First-principles data

Task: estimate the PET-MAD-S 1.6 (machine-learned potential) result for tetragonal SnSi₃ (space group P4̄m2).
Answer: minimum optical phonon frequency ω_min at the Γ point (imaginary modes negative) 111.3 1/cm

Q: What does DFT-PBEsol give for Cr3Si-type Mo₃Sn (under biaxial strain of +1.6% in the (110) plane, other dimensions fixed)?
A: The minimum optical phonon frequency ω_min at the Γ point (imaginary modes negative) is 95.52 1/cm.

Q: What does DFT-PBEsol give for cubic TaIrSi (space group F4̄3m)?
A: The minimum optical phonon frequency ω_min at the Γ point (imaginary modes negative) is 201.3 1/cm, the direction-averaged optical dielectric constant is 17.80, the κ_l,avg (300 K) is 51.35 W m⁻¹ K⁻¹, the directionally averaged lattice thermal conductivity at 300 K without isotope scattering is 51.83 W m⁻¹ K⁻¹, the n_∞ (orientational average) is 4.220 and the Δn (n_e − n_o) is 0.000.

Q: What does DFT (r2SCAN) give for SrIrGe3 (space group I4mm)?
A: The minimum optical phonon frequency ω_min at the Γ point (imaginary modes negative) is 99.44 1/cm.